First-principles data

At the HSEsol level, the (11-20) surface of Ti3VCN3 [R3m] (5.9 Å film) (remark: doubtful: it includes the strain energy of another functional's geometry) shows a γ_surf of 3.22 J/m².

At the DFT (PBEsol) level, tetragonal Ag2CdGeS4 [I-4, No. 82] shows a formation energy per atom of -0.35 eV per atom.

According to PBEsol+DMFT, the (110) surface plane of tetragonal IrCoPtAl [P4mm, No. 99] (slab thickness = 3.9 Å) has a largest screened d-shell local moment in the paramagnetic phase of 1.657 Bohr magnetons, a maximum equal-time d-shell moment of 1.911 Bohr magnetons and a mass enhancement m*/m of 5.901.

At the rev-vdW-DF2 level, a neutral vacant cadmium site (Va(Cd)) in tetragonal BeCdSe2 [P-4m2, No. 115] (32-atom supercell) (remark: doubtful: the moment doesn't fit the electron count, so bands are partly filled on this k-mesh) shows a theoretical widest gap in the density of states around E_F of 1.283 eV and a theoretical energy gap between occupied and unoccupied states of 0.000 eV.